Q: What does PBE0-D3(BJ)/SMD//B3LYP-D4 with no outer waters give for the aqueous conversion of [CrO3(C2H4O2)] (tetrahedral, singlet, ligand bound by 1 carboxyl O, protonated at carboxyl O) to [CrO2(C2H3O2)(OH)] (tetrahedral, singlet, ligand bound by 1 carboxyl O) (balanced by liquid water; ligand, in any protonation state: acetate) (remark: not checked against measurements)?
A: The standard Gibbs energy change at 25 °C is 4.7 kJ/mol.

Q: What does ωB97M-V/SMD//B3LYP-D4 with 12 explicit outer waters and a learned potential's vibrations give for the aqueous conversion of [Hf(C3H2O4)2(OH)(H2O)2]⁻ (pentagonal bipyramidal, singlet, ligand bound by 4 carboxyl O) to [Hf(C3H2O4)2(OH)(H2O)]⁻ (octahedral, singlet, ligand bound by 4 carboxyl O) (balanced by liquid water; ligand, in any protonation state: malonate) (remark: not checked against measurements; unsure by about 10 kJ/mol)?
A: The standard Gibbs energy change at 25 °C is 13.0 kJ/mol.

Q: What does ωB97M-V/SMD//B3LYP-D4 with 12 explicit outer waters and a learned potential's vibrations give for the aqueous conversion of [Co(C2H7NO)2(H2O)2]³⁺ (octahedral, singlet, ligand bound by 2 alcohol OH and 2 amine N, protonated at coordinated alcohol O ×2) to [Co(C2H7NO)2(H2O)3]³⁺ (octahedral, singlet, ligand bound by 1 alcohol OH and 2 amine N, protonated at alcohol O and coordinated alcohol O) (balanced by liquid water; ligand, in any protonation state: ethanolamine) (remark: not checked against measurements; unsure by about 10 kJ/mol)?
A: The standard Gibbs energy change at 25 °C is 46.0 kJ/mol.

Q: What does ωB97M-V/SMD//B3LYP-D4 with 12 explicit outer waters and a learned potential's vibrations give for the aqueous conversion of [Mn(C6H4O2)2(H2O)]²⁻ (trigonal bipyramidal, sextet, ligand bound by 4 phenolic O) to [Mn(C6H4O2)2]²⁻ (tetrahedral, sextet, ligand bound by 4 phenolic O) (balanced by liquid water; ligand, in any protonation state: catecholate) (remark: not checked against measurements; unsure by about 10 kJ/mol)?
A: The standard Gibbs energy change at 25 °C is 30.0 kJ/mol.

Q: What does ωB97M-V/SMD//B3LYP-D4 with no outer waters give for the aqueous conversion of [TaO(H2SiO4)(OH)3(H2O)]²⁻ (distorted octahedral, singlet, ligand bound by 1 O, protonated at O ×2) to [TaO(H2SiO4)(OH)3]²⁻ (octahedral, singlet, ligand bound by 2 O, protonated at O ×2) (balanced by liquid water; ligand, in any protonation state: silicate) (remark: not checked against measurements)?
A: The standard Gibbs energy change at 25 °C is 1.2 kJ/mol.

Q: What does ωB97M-V/SMD//B3LYP-D4 with 12 explicit outer waters and a learned potential's vibrations give for the aqueous conversion of [CuBr2(H2O)3] (square pyramidal, doublet) to [CuBr2(H2O)3] (trigonal bipyramidal, doublet) (remark: not checked against measurements; unsure by about 10 kJ/mol)?
A: The standard Gibbs energy change at 25 °C is 7.0 kJ/mol.

Task: estimate the r²SCAN-D4/SMD//B3LYP-D4 with no outer waters result for the aqueous conversion of [Bi(SO4)(OH)(H2O)5] (distorted pentagonal bipyramidal, singlet, ligand bound by 1 sulfuryl O) to [Bi(SO4)(OH)(H2O)3] (octahedral, singlet, ligand bound by 2 sulfuryl O) (balanced by liquid water; ligand, in any protonation state: sulfate) (remark: not checked against measurements).
Answer: standard Gibbs energy change at 25 °C -1.4 kJ/mol

Q: What does LC-ωPBE-D3(BJ)/SMD//B3LYP-D4 with no outer waters give for the aqueous conversion of [Pb(C2H3N3)2(H2O)3]²⁺ (roughly square pyramidal, singlet, ligand bound by 2 ring N, protonated at ring N ×2) to [Pb(C2H3N3)2(H2O)2]²⁺ (seesaw, singlet, ligand bound by 2 ring N, protonated at ring N ×2) (balanced by liquid water; ligand, in any protonation state: 1,2,4-triazole) (remark: not checked against measurements)?
A: The standard Gibbs energy change at 25 °C is -5.8 kJ/mol.

Task: estimate the ωB97M-V/SMD//B3LYP-D4 with 12 explicit outer waters and a learned potential's vibrations result for the aqueous conversion of [Hf(C2H4NO2)(C2H5NO2)(OH)(H2O)3]²⁺ (pentagonal bipyramidal, singlet, ligand bound by 1 amine N and 2 carboxyl O, protonated at amine N) to [Hf(C2H4NO2)(C2H5NO2)(OH)(H2O)4]²⁺ (dodecahedral, singlet, ligand bound by 1 amine N and 2 carboxyl O, protonated at amine N) (balanced by liquid water; ligand, in any protonation state: glycinate) (remark: not checked against measurements; unsure by about 10 kJ/mol).
Answer: standard Gibbs energy change at 25 °C 29.0 kJ/mol

Task: estimate the PBE0-D3(BJ)/SMD//B3LYP-D4 with no outer waters result for the aqueous conversion of [Ga(C2H3O2)3(H2O)3] (octahedral, singlet, ligand bound by 3 carboxyl O) to [Ga(C2H3O2)3(H2O)] (octahedral, singlet, ligand bound by 5 carboxyl O) (balanced by liquid water; ligand, in any protonation state: acetate) (remark: not checked against measurements).
Answer: standard Gibbs energy change at 25 °C 3.5 kJ/mol

Task: estimate the ωB97M-V/SMD//B3LYP-D4 with no outer waters result for the aqueous conversion of [As(C2H4NO2)2(OH)] (seesaw, singlet, ligand bound by 2 amine N and 1 carboxyl O) to [AsO(C2H4NO2)(C2H5NO2)] (seesaw, singlet, ligand bound by 1 amine N and 2 carboxyl O, protonated at amine N) (balanced by liquid water; ligand, in any protonation state: glycinate) (remark: not checked against measurements).
Answer: standard Gibbs energy change at 25 °C -6.5 kJ/mol

Q: What does ωB97M-V/SMD//B3LYP-D4 with no outer waters give for the aqueous conversion of [Fe(C2H7O7P2)(H2O)5]⁺ (octahedral, quintet, ligand bound by 1 phosphoryl O, protonated at alcohol O and phosphoryl O ×3) to [Fe(C2H7O7P2)(H2O)4]⁺ (octahedral, quintet, ligand bound by 2 phosphoryl O, protonated at alcohol O and phosphoryl O ×3) (balanced by liquid water; ligand, in any protonation state: 1-hydroxyethane-1,1-diphosphonate) (remark: not checked against measurements)?
A: The standard Gibbs energy change at 25 °C is -10.6 kJ/mol.

Q: What does PBE0-D3(BJ)/SMD//B3LYP-D4 with no outer waters give for the aqueous conversion of [TaO(C3H2O4)(OH)3]²⁻ (distorted octahedral, singlet, ligand bound by 2 carboxyl O) to [Ta(C3H2O4)(OH)5]²⁻ (octahedral, singlet, ligand bound by 1 carboxyl O) (balanced by liquid water; ligand, in any protonation state: malonate) (remark: not checked against measurements)?
A: The standard Gibbs energy change at 25 °C is 28.0 kJ/mol.

Task: estimate the PBE0-D3(BJ)/SMD//B3LYP-D4 with no outer waters result for the aqueous conversion of [RuO2(C4H4O6)(H2O)] (trigonal bipyramidal, triplet, ligand bound by 1 alcohol O and 1 carboxyl O, protonated at alcohol O and carboxyl O) to [RuO(C4H5O6)(OH)3] (square pyramidal, singlet, ligand bound by 1 alcohol O, protonated at alcohol O and carboxyl O ×2) (balanced by liquid water; ligand, in any protonation state: L-tartrate) (remark: not checked against measurements).
Answer: standard Gibbs energy change at 25 °C 19.6 kJ/mol

Task: estimate the r²SCAN-D4/SMD//B3LYP-D4 with no outer waters result for the aqueous conversion of [VO2(C2H4O2)2(H2O)2]⁺ (distorted octahedral, singlet, ligand bound by 2 carboxyl O, protonated at carboxyl O ×2) to [VO(C2H3O2)2(H2O)2]⁺ (pentagonal bipyramidal, singlet, ligand bound by 4 carboxyl O) (balanced by liquid water; ligand, in any protonation state: acetate) (remark: not checked against measurements).
Answer: standard Gibbs energy change at 25 °C -5.3 kJ/mol

Task: estimate the ωB97M-V/SMD//B3LYP-D4 with no outer waters result for the aqueous conversion of [Fe(C2H4NO2)(OH)(H2O)3] (octahedral, quintet, ligand bound by 1 amine N and 1 carboxyl O) to [Fe(C2H4NO2)(OH)(H2O)] (tetrahedral, quintet, ligand bound by 1 amine N and 1 carboxyl O) (balanced by liquid water; ligand, in any protonation state: glycinate) (remark: not checked against measurements).
Answer: standard Gibbs energy change at 25 °C 7.8 kJ/mol

Q: What does ωB97M-V/SMD//B3LYP-D4 with 12 explicit outer waters and a learned potential's vibrations give for the aqueous conversion of [Sr(C2O4)(OH)(H2O)5]⁻ (dodecahedral, singlet, ligand bound by 2 carboxyl O) to [Sr(C2O4)(OH)(H2O)6]⁻ (dodecahedral, singlet, ligand bound by 1 carboxyl O) (balanced by liquid water; ligand, in any protonation state: oxalate) (remark: not checked against measurements; unsure by about 10 kJ/mol)?
A: The standard Gibbs energy change at 25 °C is 2.0 kJ/mol.

Q: What does r²SCAN-D4/SMD//B3LYP-D4 with no outer waters give for the aqueous conversion of [Zr(C2H5O2)(OH)(H2O)5]²⁺ (distorted capped octahedral, singlet, ligand bound by 1 alcohol O, protonated at alcohol O) to [Zr(C2H5O2)(OH)(H2O)4]²⁺ (octahedral, singlet, ligand bound by 1 alcohol O, protonated at alcohol O) (balanced by liquid water; ligand, in any protonation state: ethylene glycol) (remark: not checked against measurements)?
A: The standard Gibbs energy change at 25 °C is 0.9 kJ/mol.

Task: estimate the PBE0-D3(BJ)/SMD//B3LYP-D4 with no outer waters result for the aqueous conversion of [Sn(H3SiO4)(OH)4(H2O)]⁻ (octahedral, singlet, ligand bound by 1 O, protonated at O ×3) to [Sn(H3SiO4)(OH)4]⁻ (trigonal bipyramidal, singlet, ligand bound by 1 O, protonated at O ×3) (balanced by liquid water; ligand, in any protonation state: silicate) (remark: not checked against measurements).
Answer: standard Gibbs energy change at 25 °C 0.4 kJ/mol

Q: What does r²SCAN-D4/SMD//B3LYP-D4 with no outer waters give for the aqueous conversion of [Sc(C4H5O6)(H2O)6]²⁺ (dodecahedral, singlet, ligand bound by 1 alcohol OH and 1 carboxyl O, protonated at alcohol O, carboxyl O and coordinated alcohol O) to [Sc(C4H5O6)(H2O)7]²⁺ (square antiprismatic, singlet, ligand bound by 1 carboxyl O, protonated at alcohol O ×2 and carboxyl O) (balanced by liquid water; ligand, in any protonation state: L-tartrate) (remark: not checked against measurements)?
A: The standard Gibbs energy change at 25 °C is 3.6 kJ/mol.

Task: estimate the LC-ωPBE-D3(BJ)/SMD//B3LYP-D4 with no outer waters result for the aqueous conversion of [Y(C2H4O7P2)(H2O)4]⁻ (capped trigonal prismatic, singlet, ligand bound by 3 phosphoryl O, protonated at alcohol O) to [Y(C2H5O7P2)(OH)(H2O)4]⁻ (dodecahedral, singlet, ligand bound by 3 phosphoryl O, protonated at alcohol O and phosphoryl O) (balanced by liquid water; ligand, in any protonation state: 1-hydroxyethane-1,1-diphosphonate) (remark: not checked against measurements).
Answer: standard Gibbs energy change at 25 °C 29.0 kJ/mol

Task: estimate the PBE0-D3(BJ)/SMD//B3LYP-D4 with no outer waters result for the aqueous conversion of [Ta(HPO4)(H2PO4)(OH)3]⁻ (distorted octahedral, singlet, ligand bound by 3 phosphoryl O, protonated at phosphoryl O ×3) to [Ta(H2PO4)2(OH)4]⁻ (octahedral, singlet, ligand bound by 2 phosphoryl O, protonated at phosphoryl O ×4) (balanced by liquid water; ligand, in any protonation state: phosphate) (remark: not checked against measurements).
Answer: standard Gibbs energy change at 25 °C 12.9 kJ/mol

Task: estimate the LC-ωPBE-D3(BJ)/SMD//B3LYP-D4 with no outer waters result for the aqueous conversion of [Zr(H3SiO4)2(OH)3(H2O)]⁻ (distorted octahedral, singlet, ligand bound by 2 O, protonated at O ×6) to [Zr(H3SiO4)2(OH)3]⁻ (trigonal bipyramidal, singlet, ligand bound by 2 O, protonated at O ×6) (balanced by liquid water; ligand, in any protonation state: silicate) (remark: not checked against measurements).
Answer: standard Gibbs energy change at 25 °C -1.7 kJ/mol

Task: estimate the ωB97M-V/SMD//B3LYP-D4 with no outer waters result for the aqueous conversion of [Sn(NH2OH)(H2O)4]²⁺ (roughly square pyramidal, singlet, ligand bound by 1 O on N, protonated at amine N) to [Sn(NH2OH)(H2O)3]²⁺ (seesaw, singlet, ligand bound by 1 O on N, protonated at amine N) (balanced by liquid water; ligand, in any protonation state: hydroxylamine) (remark: not checked against measurements).
Answer: standard Gibbs energy change at 25 °C -0.7 kJ/mol

Q: What does LC-ωPBE-D3(BJ)/SMD//B3LYP-D4 with no outer waters give for the aqueous conversion of [Mn(C3H2O4)2(H2O)2]²⁻ (octahedral, sextet, ligand bound by 4 carboxyl O) to [Mn(C3H2O4)2(H2O)]²⁻ (trigonal bipyramidal, sextet, ligand bound by 4 carboxyl O) (balanced by liquid water; ligand, in any protonation state: malonate) (remark: not checked against measurements)?
A: The standard Gibbs energy change at 25 °C is -0.9 kJ/mol.

Task: estimate the ωB97M-V/SMD//B3LYP-D4 with no outer waters result for the aqueous conversion of [Ce(C4H4O4)(H2O)8]⁺ (capped square antiprismatic, doublet, ligand bound by 1 carboxyl O) to [Ce(C4H4O4)(H2O)6]⁺ (dodecahedral, doublet, ligand bound by 2 carboxyl O) (balanced by liquid water; ligand, in any protonation state: succinate) (remark: not checked against measurements).
Answer: standard Gibbs energy change at 25 °C -1.0 kJ/mol

Q: What does ωB97M-V/SMD//B3LYP-D4 with no outer waters give for the aqueous conversion of [Fe(C2H8N2)2(H2O)2]²⁺ (octahedral, quintet, ligand bound by 4 amine N) to [Fe(C2H8N2)2(H2O)2]²⁺ (octahedral, singlet, ligand bound by 4 amine N) (ligand, in any protonation state: ethylenediamine) (remark: not checked against measurements)?
A: The standard Gibbs energy change at 25 °C is 48.0 kJ/mol.

Q: What does ωB97M-V/SMD//B3LYP-D4 with no outer waters give for the aqueous conversion of [Ce(CO3)(H2O)7]⁺ (capped square antiprismatic, doublet, ligand bound by 2 O) to [Ce(HCO3)(OH)(H2O)5]⁺ (capped trigonal prismatic, doublet, ligand bound by 1 O, protonated at O) (balanced by liquid water; ligand, in any protonation state: carbonate) (remark: not checked against measurements)?
A: The standard Gibbs energy change at 25 °C is 23.1 kJ/mol.

Task: estimate the r²SCAN-D4/SMD//B3LYP-D4 with no outer waters result for the aqueous conversion of [WO(C6H4O2)(C6H5O2)2] (distorted octahedral, singlet, ligand bound by 4 phenolic O and 1 phenolic OH, protonated at coordinated phenolic O and phenolic O) to [WO(C6H4O2)(C6H5O2)2(H2O)] (octahedral, singlet, ligand bound by 4 phenolic O, protonated at phenolic O ×2) (balanced by liquid water; ligand, in any protonation state: catecholate) (remark: not checked against measurements).
Answer: standard Gibbs energy change at 25 °C 11.8 kJ/mol

Task: estimate the PBE0-D3(BJ)/SMD//B3LYP-D4 with no outer waters result for the aqueous conversion of [Cr(C3H2O4)(OH)(H2O)3] (octahedral, quartet, ligand bound by 2 carboxyl O) to [Cr(C3H2O4)(OH)(H2O)4] (octahedral, quartet, ligand bound by 1 carboxyl O) (balanced by liquid water; ligand, in any protonation state: malonate) (remark: not checked against measurements).
Answer: standard Gibbs energy change at 25 °C 34.2 kJ/mol

Task: estimate the PBE0-D3(BJ)/SMD//B3LYP-D4 with no outer waters result for the aqueous conversion of [Ce(C2O4)(H2O)7]⁺ (capped square antiprismatic, doublet, ligand bound by 2 carboxyl O) to [Ce(C2O4)(H2O)6]⁺ (dodecahedral, doublet, ligand bound by 2 carboxyl O) (balanced by liquid water; ligand, in any protonation state: oxalate) (remark: not checked against measurements).
Answer: standard Gibbs energy change at 25 °C -6.7 kJ/mol

Q: What does LC-ωPBE-D3(BJ)/SMD//B3LYP-D4 with no outer waters give for the aqueous conversion of [PbBr(H2O)4]⁺ (roughly square pyramidal, singlet) to [PbBr(H2O)3]⁺ (seesaw, singlet) (balanced by liquid water) (remark: not checked against measurements)?
A: The standard Gibbs energy change at 25 °C is -10.1 kJ/mol.